Calculated properties

[MS0] Sc2ZnAl3 (R-3m): mean density of states in a window of roughly ±0.4 eV centred on EF = 0.618 states/eV per atom
[HSE06 hybrid DFT] Sr2IrNiO6 (I4/m), (100) surface, 8.2 Å film (remark: doubtful: it includes the strain energy of another functional's geometry): E_surf = 1.43 J/m^2